Computed values

1. 3C-SiC, Fe substitutional on C, charge +2, 2 unpaired electrons, Fe relaxed off the site, like an interstitial beside a vacancy, no free-carrier scattering, 1e20 defects/cm³: PBEsol (partly with r²SCAN force constants) + T-matrix and Boltzmann transport (remark: the same calculation in r2SCAN missed its lab check on dopants that give free carriers; the defect's scattering is probably a little low; leaves out scattering by the defect's spin or reorientation; from a small supercell, whose images affect the defect strongly; rough, as it relaxed to another structure than r2SCAN's; that move may be an artifact of one k-point; rough, as its distortion may be an artifact of one k-point; sensitive to a small gap between the defect's levels) ⟨τ_ph-def⁻¹⟩ at 2 THz 1.6 ns⁻¹, ⟨τ_ph-def⁻¹⟩ at 3 THz 28 ns⁻¹, ⟨τ_ph-def⁻¹⟩ at 4 THz 210 ns⁻¹, ⟨τ_ph-def⁻¹⟩ at 6 THz 220 ns⁻¹, ⟨τ_ph-def⁻¹⟩ at 8 THz 220 ns⁻¹, ⟨τ_ph-def⁻¹⟩ at 12 THz 200 ns⁻¹
2. β-Ga2O3, N substitutional on O, threefold (two tetrahedral Ga neighbors) O site, neutral, 1 unpaired electron, 1e20 defects/cm³: r²SCAN + T-matrix and Boltzmann transport (remark: this method missed its lab check; leaves out scattering by the defect's spin or reorientation) ⟨τ_ph-def⁻¹⟩ at 1.5 THz 0.095 ns⁻¹, ⟨τ_ph-def⁻¹⟩ at 2 THz 0.32 ns⁻¹, ⟨τ_ph-def⁻¹⟩ at 3 THz 1.3 ns⁻¹, ⟨τ_ph-def⁻¹⟩ at 4 THz 6.7 ns⁻¹, ⟨τ_ph-def⁻¹⟩ at 6 THz 22 ns⁻¹